Within r2SCAN meta-GGA, orthorhombic AgCrSnS4 (Imma) is found to have a Bader volume averaged over Ag sites of 21.7 Å3, a Bader volume averaged over Cr sites of 10.0 Å3, a Bader volume averaged over Sn sites of 14.9 Å3 and a Bader volume averaged over S sites of 24.3 Å3.
TlSe-type InGaSe2 (I4/mcm) was studied in r2SCAN+rVV10, where its Bader volume averaged over In sites equals 25.2 Å3, its Bader volume averaged over Ga sites equals 14.0 Å3 and its Bader volume averaged over Se sites equals 31.0 Å3.
monoclinic Zr5TaRh6 (C2/m) was studied in r2SCAN meta-GGA, where its Bader volume averaged over Zr sites equals 13.8 Å3, its Bader volume averaged over Ta sites equals 13.3 Å3 and its Bader volume averaged over Rh sites equals 21.9 Å3.
PrRu2P2 (I4/mmm) was studied in r2SCAN meta-GGA, where its Bader volume averaged over Pr sites equals 19.9 Å3, its Bader volume averaged over Ru sites equals 16.2 Å3 and its Bader volume averaged over P sites equals 17.1 Å3.
rhombohedral Sc3Ni2Al7 (R-3m) was studied in r2SCAN meta-GGA, where its Bader volume averaged over Sc sites equals 12.5 Å3, its Bader volume averaged over Ni sites equals 27.0 Å3 and its Bader volume averaged over Al sites equals 15.0 Å3.
tetragonal Y6Sc2Ag (P42/mnm) was studied in r2SCAN meta-GGA, where its Bader volume averaged over Y sites equals 25.8 Å3, its Bader volume averaged over Sc sites equals 36.7 Å3 and its Bader volume averaged over Ag sites equals 38.1 Å3.
monoclinic Li2CrS3 (C2/c) was studied in r2SCAN meta-GGA, where its Bader volume averaged over Li sites equals 3.5 Å3, its Bader volume averaged over Cr sites equals 9.2 Å3 and its Bader volume averaged over S sites equals 26.2 Å3.
tetragonal Ag2MgSnSe4 (I-4) was studied in r2SCAN+rVV10, where its Bader volume averaged over Ag sites equals 23.8 Å3, its Bader volume averaged over Mg sites equals 6.9 Å3, its Bader volume averaged over Sn sites equals 21.4 Å3 and its Bader volume averaged over Se sites equals 34.9 Å3.
monoclinic KTi5S8 (C2/m) was studied in r2SCAN meta-GGA, where its Bader volume averaged over K sites equals 21.0 Å3, its Bader volume averaged over Ti sites equals 9.3 Å3 and its Bader volume averaged over S sites equals 24.6 Å3.
monoclinic C10H8I4N2Pd (P21/c) was studied in r2SCAN+rVV10, where its Bader volume averaged over N sites equals 12.0 Å3, its Bader volume averaged over H sites equals 6.7 Å3, its Bader volume averaged over Pd sites equals 22.4 Å3, its Bader volume averaged over C sites equals 11.7 Å3 and its Bader volume averaged over I sites equals 48.9 Å3.
Within r2SCAN+rVV10, trigonal Fr3Br2Cl (P-3m1) is found to have a Bader volume averaged over Fr sites of 45.9 Å3, a Bader volume averaged over Br sites of 48.2 Å3 and a Bader volume averaged over Cl sites of 40.0 Å3.
Within r2SCAN meta-GGA, monoclinic Na2Bi(CO3)(PO4) (P21/m) is found to have a Bader volume averaged over Na sites of 8.9 Å3, a Bader volume averaged over Bi sites of 18.7 Å3, a Bader volume averaged over C sites of 3.5 Å3, a Bader volume averaged over P sites of 2.9 Å3 and a Bader volume averaged over O sites of 16.8 Å3.